Task: estimate the r²SCAN result for the Au1 Ir1 O2(10-14) surface [R-3m, rhombohedral].
Answer: work function 6.11 eV

Q: What does r²SCAN give for the Ca1 N10 Sr4 Ti4 V1(001) surface [P21/m, monoclinic]?
A: The surface energy is 0.73 J/m².

Q: What does r²SCAN+rVV10 give for Hg2 Pd1 Sn1 [Cmce, orthorhombic]?
A: The energy of formation is -0.11 eV per atom.

Task: estimate the r²SCAN result for platinum(II) sulfate [Im-3m, cubic].
Answer: energy of formation -0.86 eV per atom

Q: What does r²SCAN give for Fe1 Hf1 Mn1 N3 [Pnma, orthorhombic] (non-spin-polarized)?
A: The density is 9.53 g/cm³, the cohesive energy is 5.42 eV/atom and the states at Fermi level is 0.369 per eV per atom.

Task: estimate the r²SCAN result for Hf3 Sb1 [Pm-3n, cubic].
Answer: density 12.75 g/cm³, cohesive energy 5.70 eV/atom and states at Fermi level 1.118 per eV per atom
In experiments on Hf3 Sb1 (Fe3P type, I-4), the density is 12.37 g/cm³ (X-ray density, X-ray powder diffraction).

Q: What does r²SCAN+rVV10 give for TiAuP [Pm]?
A: The volume is 16.2 Å³ per atom.

Q: What does r²SCAN give for Fe2 W1 Zn1 [Fm-3m, cubic]?
A: The volume is 12.9 Å³ per atom.

Task: estimate the r²SCAN result for the (109) surface of Fe6CoRh2 [I4/mmm].
Answer: surface energy 2.42 J/m²

Q: What does r²SCAN+rVV10 give for Ba2Sr2BeO5 [Pmc21]?
A: The net moment is 0.00 μB per atom.

Task: estimate the r²SCAN+rVV10 result for Al2 Nb1 Te6 V1 [P-1, triclinic].
Answer: density 5.50 g/cm³, energy above competing phases 59 meV/atom, cohesive energy 3.92 eV/atom and states at Fermi level 0.30 per eV per atom

Task: estimate the r²SCAN+U result for Mo1 O3 Pb1 [Fd-3m, cubic].
Answer: energy of formation -1.70 eV per atom

Q: What does r²SCANh give for S6 Se20 Sr27 [R-3m, rhombohedral]?
A: The calculated band gap is 0.91 eV.

Task: estimate the HSE06 result for O5 Sr3 V1 [P4/ncc, tetragonal].
Answer: calculated band gap 2.48 eV

Q: What does r²SCAN give for Na4 O4 Ru1 [I4/m, tetragonal]?
A: The calculated band gap is 0.46 eV.

Task: estimate the r²SCAN result for CaVO3F [P21/m].
Answer: density 3.65 g/cm³, energy above competing phases 15 meV/atom and cohesive energy 5.85 eV/atom